Nb5WSn2 (P-4m2) by r²SCAN+SOC -> volume 18 Å³/atom
Zn3V2O8 (P-1), at 5 GPa by MACE-MPA-0 (machine-learned potential) -> volume 12 Å³/atom
In4PN3 (Cm) by r2SCAN -> volume 18 Å³/atom
SiHF3 (trifluorosilane) (Cmc21), pressure: 1.5 GPa by SevenNet-0+D3(BJ) (machine-learned potential) -> volume 13 Å³/atom